DFT results

DFT-PBEsol gives Ir3Ta (space group P6_3/mmc) a density of states N(E) averaged over approximately E_F ± 0.4 eV of 0.393 states/eV per atom.
DFT-r2SCAN predicts that Ti3Pd (space group Pm-3n) has a density of states N(E) averaged over approximately E_F ± 0.4 eV of 1.248 states/eV per atom.
DFT-HSE06 gives Ru2Mn2ScLuSi2Ge2 (space group C222) ((1,1) superlattice) a density of states N(E) averaged over approximately E_F ± 0.4 eV of 0.293 states/eV per atom, a spin polarization near the Fermi level of 4.44 % and a maximum spin magnetic moment on a single atom of 3.644 μ_B.
LDA (VWN) gives Sc4InGaS2 (space group P-6m2) (1 + 1 superlattice) a density of states N(E) averaged over approximately E_F ± 0.4 eV of 0.580 states/eV per atom.
DFT (LDA) gives PtTmSb (space group F-43m) a density of states N(E) averaged over approximately E_F ± 0.4 eV of 3.267 states/eV per atom, a spin polarization near the Fermi level of -85.20 % and a maximum spin magnetic moment on a single atom of 1.472 μ_B.
DFT (LDA) predicts that Ir3V (space group Pm-3m) has a density of states N(E) averaged over approximately E_F ± 0.4 eV of 0.690 states/eV per atom.
MS2 predicts that ZnNiPdHf (space group F-43m) has a density of states N(E) averaged over approximately E_F ± 0.4 eV of 0.623 states/eV per atom.
DFT-r2SCAN gives PdNiSc2 (space group P4/mmm) ((4,4) superlattice) a density of states N(E) averaged over approximately E_F ± 0.4 eV of 0.627 states/eV per atom.
LDA (VWN) gives Al2Ni (space group Fm-3m) a density of states N(E) averaged over approximately E_F ± 0.4 eV of 0.433 states/eV per atom.
DFT (LDA) predicts that ordered Ta0.5Nb0.5S2 (space group P-3m1) ((2,2) superlattice) has a density of states N(E) averaged over approximately E_F ± 0.4 eV of 0.460 states/eV per atom.
WC gives InAg2 (space group Cmcm) a density of states N(E) averaged over approximately E_F ± 0.4 eV of 0.278 states/eV per atom.
WC predicts that Pt2Sc3 (space group P-3m1) has a density of states N(E) averaged over approximately E_F ± 0.4 eV of 0.608 states/eV per atom.